DFT results

| Crystal | Symmetry | System | Functional | Remark | Result | experiment |
|---|---|---|---|---|---|---|
| Nb3AsP2 | Cm | Cm order with 42% unlike pairs | PET-MAD-S 1.6 (machine-learned potential) | - | formation energy -1.0 eV per atom | - |
| Ni3Zn3In2 | No. 25 | - | rSCAN | - | calculated electronic band gap 0.0 eV | - |
| CoNiSi4 | No. 123 | ε_biax = -3.6% in the (001) plane | PBE | - | lattice constant a 3.664 Å; cell parameter along the c axis 5.641 Å; volumetric mass density 5.042 g/cc; average nearest-neighbour interatomic distance 2.300 Å; minimum first-shell coordination distance d_min of Si 2.294 Å; distance from Si to its farthest first-shell neighbor 2.879 Å | - |
| Ti5NbC3N3 | Cm | - | r²SCAN | - | density of states within about 0.4 eV of the Fermi energy 0.318 states/eV per atom | - |
| ordered Ti0.5Hf0.5O2 | No. 216 | - | PBEsol | - | lattice constant a 8.623 Å; volumetric mass density 3.008 g/cc; average nearest-neighbour interatomic distance 1.825 Å; minimum first-shell coordination distance d_min of Hf 1.930 Å; distance from Hf to its farthest first-shell neighbor 1.930 Å | Ti0.5Hf0.5O2 (Pbcn): density 7.21 g/cm³ |
| BaPbHf2O6 | No. 38 | - | vdW-DF-cx | - | atomic volume 14 A^3/atom | - |
| Pb2HfTiO6 | No. 99 | - | MACE-MPA-0+D3(BJ) (machine-learned potential) | without LO-TO splitting | highest optical phonon frequency at Γ 738 cm-1 | - |
| HfWSe2Te2 | No. 10 | - | PBE+SOC | - | density of states within about 0.2 eV of the Fermi energy 0.595 states/eV per atom | - |
| Ba2ZrNbO6 | No. 123 | - | PET-MAD-S 1.6 (machine-learned potential) | - | atomic volume 14 A^3/atom | - |
| TiCuAl2 | R3m | - | PET-OMat-S (machine-learned potential) | - | lowest ω_opt(Γ) (< 0 if imaginary) 86.51 cm-1 | - |
| SnSi5 | P3m1 | - | PBE | - | formation energy 0.1 eV per atom | - |
| Sn4C9Si3 | No. 156 | - | PBEsol | - | density of states within about 0.4 eV of the Fermi energy 0.168 states/eV per atom | - |
| SnPtSe4 | P3m1 | on the lattice of SnPtS4 | TPSS | - | density of states within about 0.2 eV of the Fermi energy 0.101 states/eV per atom | - |
| HfPt2SSe5 | - | nanosheet, uniaxial ε = +1% along the shortest lattice translation | PBE | doubtful | electron affinity χ 4.7 eV | - |
| ZrGe2S2O4 | No. 1 | - | HSE06@PBE | - | calculated electronic band gap 3.7 eV | - |
| Cs3Na3O2Br2 | No. 69 | - | SevenNet-0+D3(BJ) (machine-learned potential) | without LO-TO splitting | highest optical phonon frequency at Γ 371 cm-1 | - |
| Ta2NbN3 | P-62m | -1.5% biaxial strain in the (0001) plane | AM05 | - | density of states within about 0.4 eV of the Fermi energy 0.073 states/eV per atom | - |
| ordered Sn0.5Ge0.5Se | - | nanosheet, uniaxial ε = +2% along the shortest lattice translation | r²SCAN | doubtful: it relaxed to a cell whose proportions differ from the given one's by over 8% | strain energy per atom 0.972 meV per atom; σ2D (uniaxial, tensile positive) 0.319 N/m | - |
| Ge3S2Te | P-3m1 | - | PET-MAD-S 1.6 (machine-learned potential) | - | Hill shear modulus 38.12 GPa; Young's modulus E in the Hill approximation 93.98 GPa; c11 108.5 GPa; c12 32.37 GPa; c13 40.16 GPa; c33 86.24 GPa | - |
| MgSnGe2Sb4 | No. 8 | uniaxial strain ε = -1.5% along [010] | r²SCAN | doubtful | strain energy per atom 1.890 meV per atom | - |
| beta-Si3N4 | No. 176 | ε_biax = -0.5% in the (10-10) plane | PBEsol | - | mh* (harmonic average over directions) 1.021 m0; strain energy per atom 0.934 meV per atom; average of the two in-plane principal stresses (tension taken as positive) -2.359 GPa | - |
| Y3In5N8 | No. 35 | +2.4% (001) biaxial strain, out-of-plane dimension fixed | PBE | doubtful | mh* (harmonic average over directions) 0.543 m0 | - |
| K2CaH2Cl2 | P4/mmm | - | LDA | - | atomic volume 24 A^3/atom | - |
| ReSTe | No. 160 | - | rev-vdW-DF2 | - | density of states within about 0.2 eV of the Fermi energy 0.849 states/eV per atom; average Fermi velocity 2.755 10⁵ m/s | - |